{"formula": "the reaction Ti(CH3)2Cp2* → Ti(CH2)(CH3)Cp2* + H* on Si-terminated C49-TiSi2(021) (axes a < c < b)", "xc": "RPBE//rev-vdW-DF2", "activation barrier from the adsorbed reactant [eV]": 1.49, "energy of the transition state relative to the gas-phase reactant [eV]": 1.49}
{"formula": "scission of surface-bound CHOH into surface-bound CH and OH on Mo(111)", "xc": "RPBE//rev-vdW-DF2", "activation barrier from the adsorbed reactant [eV]": 0.25}
{"formula": "the reaction Ta(CH3)Cl* → Ta(CH3)* + Cl* on N-terminated ε-TaN(10-11)", "xc": "optB88-vdW//rev-vdW-DF2", "remark": "the same calculation in rev-vdW-DF2 missed its lab check", "activation barrier from the adsorbed reactant [eV]": 0.59}
{"formula": "CH2CH* dissociation to CH2* + CH* on Al3Ta(110)-Al", "xc": "r2SCAN+rVV10//rev-vdW-DF2", "remark": "the same calculation in rev-vdW-DF2 missed its lab check", "activation barrier from the adsorbed reactant [eV]": 1.22}
{"formula": "reaction W(cyclo[CCHCHCHCH])(Cp)* → W(Cp)* + cyclo[CCHCHCHCH]* on W(110)", "xc": "RPBE//rev-vdW-DF2", "activation barrier from the adsorbed reactant [eV]": 0.86}
{"formula": "CH3CO(ads) → CH3C(ads) + O(ads) on the Ru(10-11) surface", "xc": "RPBE//rev-vdW-DF2", "activation barrier from the adsorbed reactant [eV]": 0.56}
{"formula": "surface reaction TaF(ads) → Ta(ads) + F(ads) on Si-terminated TaSi2(10-12)", "xc": "r2SCAN+rVV10//rev-vdW-DF2", "remark": "the same calculation in rev-vdW-DF2 missed its lab check; the top lies below the separated reactants or products", "activation barrier from the adsorbed reactant [eV]": 1.33}
{"formula": "reaction Ru(chd)(CO)* → Ru(CO)* + chd* on Ru/Si-terminated CsCl-type RuSi(110)", "case": "chd: 1,3-cyclohexadiene", "xc": "RPBE//rev-vdW-DF2", "remark": "the path may rise further; only an estimate, as no saddle converged", "activation barrier from the adsorbed reactant [eV]": 1.67}
{"formula": "CH3CH2CH3* → CH3CH2CH2* + H* on the Si-terminated Mo3Si(110) surface", "xc": "RPBE//rev-vdW-DF2", "remark": "the barrier may be too low, as DFT didn't follow the whole path; the reactant is unbound in this method, so this means little", "activation barrier from the adsorbed reactant [eV]": 1.36}
{"formula": "C2H6(ads) → C2H5(ads) + H(ads) on the Ir(211) surface", "xc": "r2SCAN+rVV10//rev-vdW-DF2", "remark": "the same calculation in rev-vdW-DF2 missed its lab check", "activation barrier from the adsorbed reactant [eV]": 0.23, "energy of the transition state relative to the gas-phase reactant [eV]": -0.34}
{"formula": "CH2NH* decomposition to CH2* and NH* over the Si-terminated (210) facet of TiSi (lattice parameters ordered b < c < a)", "xc": "RPBE//rev-vdW-DF2", "activation barrier from the adsorbed reactant [eV]": 1.02, "energy of the transition state relative to the gas-phase reactant [eV]": 0.25}
{"formula": "C2H6(ads) → 2 CH3(ads) on CoSi2(111) with Si termination", "xc": "RPBE//rev-vdW-DF2", "remark": "only an estimate, as no saddle converged; the reactant is unbound in this method, so this means little", "activation barrier from the adsorbed reactant [eV]": 2.38}
{"formula": "reaction Mo((CH3)3CN)* → MoN* + CH3C(CH3)CH3* on Mo/N-terminated β-Mo2N(001)", "xc": "rev-vdW-DF2", "remark": "this method missed its lab check; the program warned about an electronic state; the barrier may be too low, as DFT didn't follow the whole path", "activation barrier from the adsorbed reactant [eV]": 1.56}
{"formula": "Al(C2H5)Cl2* dissociation to AlCl2* + C2H5* on Al3Ti(110)-Al", "xc": "optB88-vdW//rev-vdW-DF2", "remark": "the same calculation in rev-vdW-DF2 missed its lab check", "activation barrier from the adsorbed reactant [eV]": 0.42, "energy of the transition state relative to the gas-phase reactant [eV]": -1.41}
{"formula": "CH3C(CH)CH3(ads) → CH3C(C)CH3(ads) + H(ads) on the Ni(111) surface", "xc": "RPBE//rev-vdW-DF2", "activation barrier from the adsorbed reactant [eV]": 0.26}
{"formula": "formation of cyclo[CCCHCHCH]* and H* from cyclo[CCHCHCHCH]* on the CoAl(110) facet with Al/Co termination", "xc": "r2SCAN+rVV10//rev-vdW-DF2", "remark": "the same calculation in rev-vdW-DF2 missed its lab check; the slab's lower magnetic state isn't used", "activation barrier from the adsorbed reactant [eV]": 0.28}
{"formula": "scission of surface-bound CCHC into surface-bound CHC and a carbon adatom on Co(0001)", "xc": "RPBE//rev-vdW-DF2", "remark": "the barrier may be too low, as DFT didn't follow the whole path", "activation barrier from the adsorbed reactant [eV]": 1.20}
{"formula": "the reaction Al(CH3CH(CH2)CH3)Br* → Al(CH3CH(CH2)CH3)* + Br* on Al-terminated γ-TiAl(110)", "xc": "r2SCAN+rVV10//rev-vdW-DF2", "remark": "the same calculation in rev-vdW-DF2 missed its lab check; the slab's lower magnetic state isn't used", "activation barrier from the adsorbed reactant [eV]": 0.12}
{"formula": "reaction Si2* → 2 Si* on Si-terminated tetragonal MoSi2(112)", "xc": "RPBE//rev-vdW-DF2", "remark": "the surface itself rearranges; the saddle has no imaginary mode on a rigid slab", "activation barrier from the adsorbed reactant [eV]": 0.21}
{"formula": "the reaction AlHI2* → AlHI* + I* on Al/Ir-terminated IrAl(110)", "xc": "rev-vdW-DF2", "remark": "this method missed its lab check; a bond is so stretched that an adsorbate may be little more than its pieces; the barrier may be too low, as DFT didn't follow the whole path", "activation barrier from the adsorbed reactant [eV]": 0.24}
{"formula": "H scission step AlH2(N(CH3)3)* → AlH(N(CH3)3)* + H* on the Al/Rh termination of RhAl(110)", "xc": "rev-vdW-DF2", "remark": "this method missed its lab check", "activation barrier from the adsorbed reactant [eV]": 0.07}
{"formula": "the reaction cyclo[CH2CH2CHCHCH]* → CpH* + H* on Si-terminated IrSi(011) (axes b < a < c)", "xc": "optB88-vdW//rev-vdW-DF2", "remark": "the same calculation in rev-vdW-DF2 missed its lab check", "activation barrier from the adsorbed reactant [eV]": 1.23}
{"formula": "reaction acac* → CH3C(O)CHC(CH2)O* + H* on Si-terminated MnP-type RhSi(011) (axes b < a < c)", "case": "acac: acetylacetonate", "xc": "RPBE//rev-vdW-DF2", "activation barrier from the adsorbed reactant [eV]": 0.51}
{"formula": "reaction ScCp2Cl* → Sc(cyclo[CCHCHCHCH])CpCl* + H* on Al/Sc-terminated Al3Sc(111)", "xc": "optB88-vdW//rev-vdW-DF2", "remark": "the same calculation in rev-vdW-DF2 missed its lab check", "activation barrier from the adsorbed reactant [eV]": 0.68, "energy of the transition state relative to the gas-phase reactant [eV]": -0.83}